compound & space group & system & theory & K$_0$ [GPa] \\
\hline
Hf$_3$Ir$_2$Pt$_7$ & P4/mmm & - & DFT (r2SCAN) & 262 \\
Zr$_4$IrTe$_3$ & P-6m2 & - & DFT (r2SCAN) & 100 \\
Tl$_2$MnTeO$_6$ & P-31c & - & r²SCAN+rVV10 & 40 \\
Y$_2$AuZn & P4/mmm & spin-restricted & DFT (r2SCAN) & 78 \\
Li$_2$PtAs$_2$ & P2$_1$/c & - & r²SCAN+rVV10 & 73 \\
SrZn$_2$Sb$_2$ & P-3m1 & - & DFT (r2SCAN) & 48 \\
Zr$_2$Fe$_3$Si & P6$_3$/mmc & - & DFT (r2SCAN) & 146 \\
Ti3In & Pm-3m & - & DFT (r2SCAN) & 102 \\
Ni3ZnC & Pm-3m & - & DFT-PBE & 196 \\
FeSiS & P2$_1$/c & - & DFT-PBE & 150 \\
D023 ZrAl3 & I4/mmm & - & DFT (r2SCAN) & 110 \\
Al$_3$BO$_6$ & P2$_1$ & - & DFT (r2SCAN) & 228 \\
Li6Hg2S5 & C2/m & - & DFT (r2SCAN) & 16 \\
Tl$_2$AgTaS$_4$ & C2/c & - & r²SCAN+rVV10 & 22 \\
BaCd$_2$Bi$_2$ & I4/mmm & - & DFT (r2SCAN) & 36 \\
UGeSe & P4/nmm & - & DFT (r2SCAN) & 81 \\